Calculated properties

| crystal | case | functional | remark | result |
|---|---|---|---|---|
| lithium–argon neutral-atom pair in isolation | lowest electronic state found, head-on collision, vs. center-of-mass energy | scalar-relativistic LDA | not checked against measurements | apsis of the collision at 1000 eV 0.2372 Å; apsis of the collision at 3000 eV 0.1242 Å |
| helium–magnesium neutral-atom pair in isolation | lowest electronic state found, head-on collision, vs. center-of-mass energy | scalar-relativistic CCSD(T) | not checked against measurements | apsis of the collision at 1 eV 1.827 Å; apsis of the collision at 3 eV 1.355 Å; apsis of the collision at 10 eV 1.020 Å; apsis of the collision at 30 eV 0.767 Å; apsis of the collision at 100 eV 0.4969 Å; apsis of the collision at 300 eV 0.2864 Å |
| an isolated pair of neutral Rb and Ag atoms | lowest electronic state found, head-on collision, by centre-of-mass energy | scalar-relativistic r2SCAN | not checked against measurements | apsis of the collision at 1 eV 2.124 Å; apsis of the collision at 3 eV 1.959 Å; apsis of the collision at 10 eV 1.701 Å; apsis of the collision at 30 eV 1.439 Å; apsis of the collision at 100 eV 1.153 Å; apsis of the collision at 300 eV 0.915 Å |
| silicon–argon neutral-atom pair in isolation | lowest electronic state found, head-on collision, vs. center-of-mass energy | scalar-relativistic Hartree-Fock | not checked against measurements | apsis of the collision at 1000 eV 0.4282 Å; apsis of the collision at 3000 eV 0.2623 Å |
| sulfur–arsenic neutral-atom pair in isolation | lowest electronic state found, head-on collision, vs. center-of-mass energy | scalar-relativistic PBE0 | not checked against measurements | apsis of the collision at 1000 eV 0.508 Å; apsis of the collision at 3000 eV 0.3353 Å |
| an isolated pair of neutral F and In atoms | lowest electronic state found, head-on collision, by centre-of-mass energy | scalar-relativistic ωB97M-V | not checked against measurements | apsis of the collision at 1000 eV 0.4801 Å; apsis of the collision at 3000 eV 0.3127 Å |
| rhodium–cesium neutral-atom pair in isolation | lowest electronic state found, head-on collision, vs. center-of-mass energy | scalar-relativistic r2SCAN | not checked against measurements | apsis of the collision at 1000 eV 0.721 Å; apsis of the collision at 3000 eV 0.521 Å |
| iodine–lutetium neutral-atom pair in isolation | lowest electronic state found, head-on collision, vs. center-of-mass energy | scalar-relativistic PBE0 | not checked against measurements | apsis of the collision at 1000 eV 0.740 Å; apsis of the collision at 3000 eV 0.546 Å |
| hydrogen–phosphorus neutral-atom pair in isolation | lowest electronic state found, head-on collision, vs. center-of-mass energy | scalar-relativistic r2SCAN | not checked against measurements | apsis of the collision at 1 eV 0.989 Å; apsis of the collision at 3 eV 0.929 Å; apsis of the collision at 10 eV 0.800 Å; apsis of the collision at 30 eV 0.627 Å; apsis of the collision at 100 eV 0.4012 Å; apsis of the collision at 300 eV 0.228 Å |
| strontium–technetium neutral-atom pair in isolation | lowest electronic state found, head-on collision, vs. center-of-mass energy | scalar-relativistic LDA | not checked against measurements | apsis of the collision at 1000 eV 0.654 Å; apsis of the collision at 3000 eV 0.4669 Å |
| strontium–lutetium neutral-atom pair in isolation | lowest electronic state found, head-on collision, vs. center-of-mass energy | scalar-relativistic r2SCAN | not checked against measurements | apsis of the collision at 1 eV 2.434 Å; apsis of the collision at 3 eV 2.156 Å; apsis of the collision at 10 eV 1.799 Å; apsis of the collision at 30 eV 1.496 Å; apsis of the collision at 100 eV 1.185 Å; apsis of the collision at 300 eV 0.931 Å |
| oxygen–gallium neutral-atom pair in isolation | lowest electronic state found, head-on collision, vs. center-of-mass energy | scalar-relativistic LDA | not checked against measurements | apsis of the collision at 1 eV 1.260 Å; apsis of the collision at 3 eV 1.224 Å; apsis of the collision at 10 eV 1.134 Å; apsis of the collision at 30 eV 0.993 Å; apsis of the collision at 100 eV 0.783 Å; apsis of the collision at 300 eV 0.577 Å |
| krypton–rhenium neutral-atom pair in isolation | lowest electronic state found, head-on collision, vs. center-of-mass energy | scalar-relativistic PBE0 | not checked against measurements | apsis of the collision at 300 eV 0.936 Å; apsis of the collision at 1000 eV 0.689 Å; apsis of the collision at 3000 eV 0.508 Å |
| sodium–ruthenium neutral-atom pair in isolation | lowest electronic state found, head-on collision, vs. center-of-mass energy | scalar-relativistic LDA | not checked against measurements | apsis of the collision at 1 eV 1.853 Å; apsis of the collision at 3 eV 1.696 Å; apsis of the collision at 10 eV 1.446 Å; apsis of the collision at 30 eV 1.216 Å; apsis of the collision at 100 eV 0.948 Å; apsis of the collision at 300 eV 0.705 Å |
| ruthenium–indium neutral-atom pair in isolation | lowest electronic state found, head-on collision, vs. center-of-mass energy | scalar-relativistic CCSD(T) | not checked against measurements | apsis of the collision at 1 eV 2.013 Å; apsis of the collision at 3 eV 1.905 Å; apsis of the collision at 100 eV 1.201 Å; apsis of the collision at 300 eV 0.943 Å |
| vanadium–antimony neutral-atom pair in isolation | lowest electronic state found, head-on collision, vs. center-of-mass energy | scalar-relativistic Hartree-Fock | not checked against measurements | apsis of the collision at 1000 eV 0.612 Å; apsis of the collision at 3000 eV 0.4283 Å |